Calculated properties

Q: What does r2SCAN+rVV10 give for Ag2CdP8 [P21/c, no. 14] (temperature: 300)?
A: The lattice thermal conductivity in its best direction at 300 K by the Boltzmann equation in r2SCAN is 1.20 W/(m K), the mean lattice thermal conductivity with one isotope of each element at 300 K by the Boltzmann equation in r2SCAN is 0.94 W/(m K), the share of the heat-carrying phonons' scattering that is by four-phonon collisions at 300 K by the Boltzmann equation in r2SCAN is 18.4 %, the free path beyond which half of the heat is carried at 300 K by the Boltzmann equation in r2SCAN is 10.3 nm, the lattice thermal conductivity along a at 300 K by the Boltzmann equation in r2SCAN is 0.77 W/(m K) and the lattice thermal conductivity along b at 300 K by the Boltzmann equation in r2SCAN is 0.91 W/(m K).

Task: estimate the DFT-r2SCAN result for CaPt3O6 [Cmmm, no. 65] (temperature: 300, grain: 1000).
Answer: lattice thermal conductivity in its best direction at 300 K by the Boltzmann equation in r2SCAN 50.32 W/(m K), mean lattice thermal conductivity with one isotope of each element at 300 K by the Boltzmann equation in r2SCAN 43.18 W/(m K), share of the heat-carrying phonons' scattering that is by four-phonon collisions at 300 K by the Boltzmann equation in r2SCAN 4.8 %, free path beyond which half of the heat is carried at 300 K by the Boltzmann equation in r2SCAN 164.7 nm, lattice thermal conductivity along a at 300 K by the Boltzmann equation in r2SCAN 42.13 W/(m K) and lattice thermal conductivity along b at 300 K by the Boltzmann equation in r2SCAN 35.34 W/(m K)

Q: What does r2SCAN+rVV10 give for KNaAl2Sb8 [Pmn21] (temperature: 300)?
A: The lattice thermal conductivity in its best direction at 300 K by the Boltzmann equation in r2SCAN is 1.77 W/(m K), the mean lattice thermal conductivity with one isotope of each element at 300 K by the Boltzmann equation in r2SCAN is 0.89 W/(m K), the share of the heat-carrying phonons' scattering that is by four-phonon collisions at 300 K by the Boltzmann equation in r2SCAN is 19.3 %, the free path beyond which half of the heat is carried at 300 K by the Boltzmann equation in r2SCAN is 10.2 nm, the lattice thermal conductivity along a at 300 K by the Boltzmann equation in r2SCAN is 1.77 W/(m K) and the lattice thermal conductivity along b at 300 K by the Boltzmann equation in r2SCAN is 0.42 W/(m K).

Experimentally, AlN (P63mc) has a thermal conductivity of 250 W/(m K) (single crystal, 300 K, grown by sublimation).
Task: estimate the DFT-r2SCAN result for zinc blende AlN (temperature: 300, grain: 20).
Answer: lattice thermal conductivity in its best direction at 300 K by the Boltzmann equation in r2SCAN 312.67 W/(m K), mean lattice thermal conductivity with one isotope of each element at 300 K by the Boltzmann equation in r2SCAN 313.00 W/(m K), share of the heat-carrying phonons' scattering that is by four-phonon collisions at 300 K by the Boltzmann equation in r2SCAN 2.0 %, free path beyond which half of the heat is carried at 300 K by the Boltzmann equation in r2SCAN 169.9 nm, lattice thermal conductivity along a at 300 K by the Boltzmann equation in r2SCAN 312.67 W/(m K) and lattice thermal conductivity along b at 300 K by the Boltzmann equation in r2SCAN 312.67 W/(m K)

Task: estimate the DFT-r2SCAN result for PtTiO4 [Pnma, no. 62] (temperature: 300).
Answer: lattice thermal conductivity in its best direction at 300 K by the Boltzmann equation in r2SCAN 21.60 W/(m K), mean lattice thermal conductivity with one isotope of each element at 300 K by the Boltzmann equation in r2SCAN 10.20 W/(m K), share of the heat-carrying phonons' scattering that is by four-phonon collisions at 300 K by the Boltzmann equation in r2SCAN 12.0 %, free path beyond which half of the heat is carried at 300 K by the Boltzmann equation in r2SCAN 47.1 nm, lattice thermal conductivity along a at 300 K by the Boltzmann equation in r2SCAN 7.12 W/(m K) and lattice thermal conductivity along b at 300 K by the Boltzmann equation in r2SCAN 21.60 W/(m K)

Task: estimate the DFT-r2SCAN result for In6MoO12 [R3, no. 146].
Answer: lattice thermal conductivity in its best direction at 300 K by the Boltzmann equation in r2SCAN 3.44 W/(m K)

Task: estimate the DFT-r2SCAN result for Na4MgWO6 [C2] (temperature: 300).
Answer: lattice thermal conductivity in its best direction at 300 K by the Boltzmann equation in r2SCAN 4.78 W/(m K), mean lattice thermal conductivity with one isotope of each element at 300 K by the Boltzmann equation in r2SCAN 4.04 W/(m K), share of the heat-carrying phonons' scattering that is by four-phonon collisions at 300 K by the Boltzmann equation in r2SCAN 10.9 %, free path beyond which half of the heat is carried at 300 K by the Boltzmann equation in r2SCAN 30.1 nm, lattice thermal conductivity along a at 300 K by the Boltzmann equation in r2SCAN 4.78 W/(m K) and lattice thermal conductivity along b at 300 K by the Boltzmann equation in r2SCAN 3.85 W/(m K)

Task: estimate the DFT-r2SCAN result for BeGeN2 [Pna21, no. 33] (temperature: 300).
Answer: lattice thermal conductivity in its best direction at 300 K by the Boltzmann equation in r2SCAN 69.17 W/(m K), mean lattice thermal conductivity with one isotope of each element at 300 K by the Boltzmann equation in r2SCAN 79.79 W/(m K), share of the heat-carrying phonons' scattering that is by four-phonon collisions at 300 K by the Boltzmann equation in r2SCAN 1.0 %, free path beyond which half of the heat is carried at 300 K by the Boltzmann equation in r2SCAN 300.6 nm, lattice thermal conductivity along a at 300 K by the Boltzmann equation in r2SCAN 66.04 W/(m K) and lattice thermal conductivity along b at 300 K by the Boltzmann equation in r2SCAN 69.17 W/(m K)

Q: What does DFT-r2SCAN give for YOF [P21/m, no. 11] (temperature: 300)?
A: The lattice thermal conductivity in its best direction at 300 K by the Boltzmann equation in r2SCAN is 13.25 W/(m K), the mean lattice thermal conductivity with one isotope of each element at 300 K by the Boltzmann equation in r2SCAN is 11.17 W/(m K), the share of the heat-carrying phonons' scattering that is by four-phonon collisions at 300 K by the Boltzmann equation in r2SCAN is 4.0 %, the free path beyond which half of the heat is carried at 300 K by the Boltzmann equation in r2SCAN is 35.5 nm, the lattice thermal conductivity along a at 300 K by the Boltzmann equation in r2SCAN is 8.75 W/(m K) and the lattice thermal conductivity along b at 300 K by the Boltzmann equation in r2SCAN is 13.25 W/(m K).

Task: estimate the DFT-r2SCAN result for BaLa2ZnS5 [I4/mcm].
Answer: lattice thermal conductivity in its best direction at 300 K by the Boltzmann equation in r2SCAN 1.40 W/(m K)

Task: estimate the r2SCAN+rVV10 result for GeSiTe3 [C2, no. 5] (temperature: 300).
Answer: lattice thermal conductivity in its best direction at 300 K by the Boltzmann equation in r2SCAN 0.96 W/(m K), mean lattice thermal conductivity with one isotope of each element at 300 K by the Boltzmann equation in r2SCAN 0.77 W/(m K), share of the heat-carrying phonons' scattering that is by four-phonon collisions at 300 K by the Boltzmann equation in r2SCAN 19.4 %, free path beyond which half of the heat is carried at 300 K by the Boltzmann equation in r2SCAN 31.9 nm, lattice thermal conductivity along a at 300 K by the Boltzmann equation in r2SCAN 0.80 W/(m K) and lattice thermal conductivity along b at 300 K by the Boltzmann equation in r2SCAN 0.96 W/(m K)

Q: What does r2SCAN+rVV10 give for BiIrS [P213] (temperature: 300)?
A: The lattice thermal conductivity in its best direction at 300 K by the Boltzmann equation in r2SCAN is 18.53 W/(m K), the mean lattice thermal conductivity with one isotope of each element at 300 K by the Boltzmann equation in r2SCAN is 18.65 W/(m K), the share of the heat-carrying phonons' scattering that is by four-phonon collisions at 300 K by the Boltzmann equation in r2SCAN is 5.0 %, the free path beyond which half of the heat is carried at 300 K by the Boltzmann equation in r2SCAN is 172.8 nm, the lattice thermal conductivity along a at 300 K by the Boltzmann equation in r2SCAN is 18.53 W/(m K) and the lattice thermal conductivity along b at 300 K by the Boltzmann equation in r2SCAN is 18.53 W/(m K).

Task: estimate the DFT-r2SCAN result for Zr4O5N2 [Fmm2, no. 42] (temperature: 300).
Answer: lattice thermal conductivity in its best direction at 300 K by the Boltzmann equation in r2SCAN 4.50 W/(m K), mean lattice thermal conductivity with one isotope of each element at 300 K by the Boltzmann equation in r2SCAN 4.31 W/(m K), share of the heat-carrying phonons' scattering that is by four-phonon collisions at 300 K by the Boltzmann equation in r2SCAN 12.0 %, free path beyond which half of the heat is carried at 300 K by the Boltzmann equation in r2SCAN 78.4 nm, lattice thermal conductivity along a at 300 K by the Boltzmann equation in r2SCAN 4.37 W/(m K) and lattice thermal conductivity along b at 300 K by the Boltzmann equation in r2SCAN 4.50 W/(m K)

Task: estimate the DFT-r2SCAN result for Zn2GaO2N [R3m, no. 160] (temperature: 300).
Answer: lattice thermal conductivity in its best direction at 300 K by the Boltzmann equation in r2SCAN 48.15 W/(m K), mean lattice thermal conductivity with one isotope of each element at 300 K by the Boltzmann equation in r2SCAN 47.26 W/(m K), share of the heat-carrying phonons' scattering that is by four-phonon collisions at 300 K by the Boltzmann equation in r2SCAN 8.9 %, free path beyond which half of the heat is carried at 300 K by the Boltzmann equation in r2SCAN 165.8 nm, lattice thermal conductivity along a at 300 K by the Boltzmann equation in r2SCAN 48.15 W/(m K) and lattice thermal conductivity along b at 300 K by the Boltzmann equation in r2SCAN 48.15 W/(m K)

Task: estimate the DFT-r2SCAN result for Mg4Nb2O9 [P-3c1, no. 165].
Answer: lattice thermal conductivity in its best direction at 300 K by the Boltzmann equation in r2SCAN 7.77 W/(m K) and rise in the lattice thermal conductivity in r2SCAN at 300 K with one isotope of each element 0.9 %

Q: What does DFT-r2SCAN give for ZnGa2SnN4 [I-4, no. 82]?
A: The lattice thermal conductivity in its best direction at 300 K by the Boltzmann equation in r2SCAN is 64.10 W/(m K).

Task: estimate the r2SCAN+rVV10 result for Rb2CdGeTe4 [I-42m, no. 121] (temperature: 300).
Answer: lattice thermal conductivity in its best direction at 300 K by the Boltzmann equation in r2SCAN 1.37 W/(m K), mean lattice thermal conductivity with one isotope of each element at 300 K by the Boltzmann equation in r2SCAN 0.93 W/(m K), share of the heat-carrying phonons' scattering that is by four-phonon collisions at 300 K by the Boltzmann equation in r2SCAN 10.3 %, free path beyond which half of the heat is carried at 300 K by the Boltzmann equation in r2SCAN 15.1 nm, lattice thermal conductivity along a at 300 K by the Boltzmann equation in r2SCAN 0.70 W/(m K) and lattice thermal conductivity along b at 300 K by the Boltzmann equation in r2SCAN 0.70 W/(m K)

Q: What does DFT-r2SCAN give for ZrSn2O6 [Pnnm] (temperature: 300)?
A: The lattice thermal conductivity in its best direction at 300 K by the Boltzmann equation in r2SCAN is 37.56 W/(m K), the mean lattice thermal conductivity with one isotope of each element at 300 K by the Boltzmann equation in r2SCAN is 27.69 W/(m K), the share of the heat-carrying phonons' scattering that is by four-phonon collisions at 300 K by the Boltzmann equation in r2SCAN is 3.7 %, the free path beyond which half of the heat is carried at 300 K by the Boltzmann equation in r2SCAN is 69.9 nm, the lattice thermal conductivity along a at 300 K by the Boltzmann equation in r2SCAN is 19.56 W/(m K) and the lattice thermal conductivity along b at 300 K by the Boltzmann equation in r2SCAN is 23.46 W/(m K).

Task: estimate the r2SCAN+rVV10 result for Cs2CdSnTe4 [I-42m, no. 121] (temperature: 300).
Answer: lattice thermal conductivity in its best direction at 300 K by the Boltzmann equation in r2SCAN 1.37 W/(m K), mean lattice thermal conductivity with one isotope of each element at 300 K by the Boltzmann equation in r2SCAN 0.94 W/(m K), share of the heat-carrying phonons' scattering that is by four-phonon collisions at 300 K by the Boltzmann equation in r2SCAN 9.4 %, free path beyond which half of the heat is carried at 300 K by the Boltzmann equation in r2SCAN 15.3 nm, lattice thermal conductivity along a at 300 K by the Boltzmann equation in r2SCAN 0.72 W/(m K) and lattice thermal conductivity along b at 300 K by the Boltzmann equation in r2SCAN 0.72 W/(m K)

Task: estimate the DFT-r2SCAN result for Be3CoS4 [I-42m, no. 121] (temperature: 300) (remark: without scattering by spins).
Answer: lattice thermal conductivity in its best direction at 300 K by the Boltzmann equation in r2SCAN 45.79 W/(m K), mean lattice thermal conductivity with one isotope of each element at 300 K by the Boltzmann equation in r2SCAN 42.75 W/(m K), lattice thermal conductivity along a at 300 K by the Boltzmann equation in r2SCAN 45.79 W/(m K), lattice thermal conductivity along b at 300 K by the Boltzmann equation in r2SCAN 45.79 W/(m K) and lattice thermal conductivity along c at 300 K by the Boltzmann equation in r2SCAN 34.31 W/(m K)

Task: estimate the DFT-r2SCAN result for Sc2SeS2 [Immm, no. 71].
Answer: lattice thermal conductivity in its best direction at 300 K by the Boltzmann equation in r2SCAN 12.58 W/(m K)

Task: estimate the DFT-r2SCAN result for Fe3Al2Si3 [P-1, no. 2].
Answer: lattice thermal conductivity in its best direction at 300 K by the Boltzmann equation in r2SCAN 12.43 W/(m K)

Task: estimate the DFT-r2SCAN result for VO [Pmmn, no. 59] (temperature: 300) (remark: without scattering by spins).
Answer: lattice thermal conductivity in its best direction at 300 K by the Boltzmann equation in r2SCAN 57.62 W/(m K), mean lattice thermal conductivity with one isotope of each element at 300 K by the Boltzmann equation in r2SCAN 48.13 W/(m K), lattice thermal conductivity along a at 300 K by the Boltzmann equation in r2SCAN 57.62 W/(m K), lattice thermal conductivity along b at 300 K by the Boltzmann equation in r2SCAN 49.18 W/(m K) and lattice thermal conductivity along c at 300 K by the Boltzmann equation in r2SCAN 37.48 W/(m K)

Q: What does r2SCAN+rVV10 give for Bi2In4S9 [P21/m, no. 11]?
A: The lattice thermal conductivity in its best direction at 300 K by the Boltzmann equation in r2SCAN is 1.46 W/(m K).

Q: What does DFT-r2SCAN give for Na2TaNbO4 [P-3m1] (temperature: 300)?
A: The lattice thermal conductivity in its best direction at 300 K by the Boltzmann equation in r2SCAN is 46.26 W/(m K), the mean lattice thermal conductivity with one isotope of each element at 300 K by the Boltzmann equation in r2SCAN is 32.05 W/(m K), the share of the heat-carrying phonons' scattering that is by four-phonon collisions at 300 K by the Boltzmann equation in r2SCAN is 4.0 %, the free path beyond which half of the heat is carried at 300 K by the Boltzmann equation in r2SCAN is 54.8 nm, the lattice thermal conductivity along a at 300 K by the Boltzmann equation in r2SCAN is 46.26 W/(m K) and the lattice thermal conductivity along b at 300 K by the Boltzmann equation in r2SCAN is 46.26 W/(m K).

Q: What does DFT-r2SCAN give for GdBO3 [C2/c, no. 15] (temperature: 300) (remark: without scattering by spins)?
A: The lattice thermal conductivity in its best direction at 300 K by the Boltzmann equation in r2SCAN is 8.20 W/(m K), the mean lattice thermal conductivity with one isotope of each element at 300 K by the Boltzmann equation in r2SCAN is 7.16 W/(m K), the lattice thermal conductivity along a at 300 K by the Boltzmann equation in r2SCAN is 6.54 W/(m K), the lattice thermal conductivity along b at 300 K by the Boltzmann equation in r2SCAN is 6.60 W/(m K) and the lattice thermal conductivity along c at 300 K by the Boltzmann equation in r2SCAN is 7.68 W/(m K).

Task: estimate the DFT-r2SCAN result for Mg2CdAs2 [I41/acd, no. 142] (temperature: 300).
Answer: lattice thermal conductivity in its best direction at 300 K by the Boltzmann equation in r2SCAN 1.11 W/(m K), mean lattice thermal conductivity with one isotope of each element at 300 K by the Boltzmann equation in r2SCAN 1.07 W/(m K), share of the heat-carrying phonons' scattering that is by four-phonon collisions at 300 K by the Boltzmann equation in r2SCAN 11.9 %, free path beyond which half of the heat is carried at 300 K by the Boltzmann equation in r2SCAN 55.3 nm, lattice thermal conductivity along a at 300 K by the Boltzmann equation in r2SCAN 1.11 W/(m K) and lattice thermal conductivity along b at 300 K by the Boltzmann equation in r2SCAN 1.11 W/(m K)

Task: estimate the DFT-r2SCAN result for PmCu2BS4 [I-42m, no. 121].
Answer: lattice thermal conductivity in its best direction at 300 K by the Boltzmann equation in r2SCAN 2.64 W/(m K)

Task: estimate the DFT-r2SCAN result for RhBO3 [P6322, no. 182].
Answer: lattice thermal conductivity in its best direction at 300 K by the Boltzmann equation in r2SCAN 46.59 W/(m K) and ratio of the lattice thermal conductivity to the linear expansion at 300 K in r2SCAN 10.17 MW/m

Q: What does r2SCAN+rVV10 give for Na2InAlGe4 [Cc] (temperature: 300)?
A: The lattice thermal conductivity in its best direction at 300 K by the Boltzmann equation in r2SCAN is 1.08 W/(m K), the mean lattice thermal conductivity with one isotope of each element at 300 K by the Boltzmann equation in r2SCAN is 0.98 W/(m K), the share of the heat-carrying phonons' scattering that is by four-phonon collisions at 300 K by the Boltzmann equation in r2SCAN is 18.3 %, the free path beyond which half of the heat is carried at 300 K by the Boltzmann equation in r2SCAN is 14.7 nm, the lattice thermal conductivity along a at 300 K by the Boltzmann equation in r2SCAN is 1.07 W/(m K) and the lattice thermal conductivity along b at 300 K by the Boltzmann equation in r2SCAN is 0.92 W/(m K).

Task: estimate the r2SCAN+rVV10 result for ordered Mg0.25Zn0.75Sb [Pc, no. 7] (temperature: 300).
Answer: lattice thermal conductivity in its best direction at 300 K by the Boltzmann equation in r2SCAN 1.73 W/(m K), mean lattice thermal conductivity with one isotope of each element at 300 K by the Boltzmann equation in r2SCAN 1.61 W/(m K), share of the heat-carrying phonons' scattering that is by four-phonon collisions at 300 K by the Boltzmann equation in r2SCAN 9.1 %, free path beyond which half of the heat is carried at 300 K by the Boltzmann equation in r2SCAN 69.2 nm, lattice thermal conductivity along a at 300 K by the Boltzmann equation in r2SCAN 1.57 W/(m K) and lattice thermal conductivity along b at 300 K by the Boltzmann equation in r2SCAN 1.52 W/(m K)

Task: estimate the r2SCAN+rVV10 result for Be5Sb2SiTe4 [P-4m2, no. 115] (temperature: 300).
Answer: lattice thermal conductivity in its best direction at 300 K by the Boltzmann equation in r2SCAN 64.36 W/(m K), mean lattice thermal conductivity with one isotope of each element at 300 K by the Boltzmann equation in r2SCAN 81.15 W/(m K), share of the heat-carrying phonons' scattering that is by four-phonon collisions at 300 K by the Boltzmann equation in r2SCAN 10.8 %, free path beyond which half of the heat is carried at 300 K by the Boltzmann equation in r2SCAN 154.0 nm, lattice thermal conductivity along a at 300 K by the Boltzmann equation in r2SCAN 64.36 W/(m K) and lattice thermal conductivity along b at 300 K by the Boltzmann equation in r2SCAN 64.36 W/(m K)